First-principles data

Within B3LYP-D4/C-PCM, TS2 (aqueous Si–O cleavage by NH₂O⁻, Si(OSiH₃)₃-OH cluster model of SiO₂) (3 further explicit waters, etchant at 1 mol/L, associative path; at this point: Si-O forms) is found to have a Si–O distance to the leaving group of 1.743 angstrom, an unsigned wavenumber of the imaginary mode of 89 1/cm, an interatomic distance r(Si-O) for the developing bond of 2.685 angstrom and an angle between the incoming and leaving groups at the reaction center of 77 degrees.
the second transition state in the aqueous cleavage of the Si-O bond of Si(CH=CH2)(OH)2-OSiH3 (a cluster model of a low-k film or a silane's monolayer) by acid hydrolysis with H3O⁺ (3 further explicit waters, etchant at 1 mol/L, associative path; at this point: Si-O breaks and H transfer) was studied in B3LYP-D4/C-PCM (remark: a structure keeps a stray imaginary mode), where its Si–O distance to the leaving group equals 2.045 angstrom and its unsigned wavenumber of the imaginary mode equals 496 1/cm.
Within B3LYP-D4/C-PCM, the third transition state in the aqueous cleavage of the Si-O bond of Si(OH)3-OB(OH)3⁻ (a cluster model of borosilicate glass) by water (3 further explicit waters, in pure water, associative path; at this point: Si-O breaks) is found to have a Si–O distance to the leaving group of 2.198 angstrom and an unsigned wavenumber of the imaginary mode of 125 1/cm.
Within B3LYP-D4/C-PCM, the second intermediate in the aqueous cleavage of the Si-O bond of SiF3-OAs(OH)2 (a cluster model of arsenic-doped oxide) by HF2⁻ (3 further explicit waters, etchant at 1 mol/L, associative path; at this point: adduct) is found to have a Si–O distance to the leaving group of 1.801 angstrom.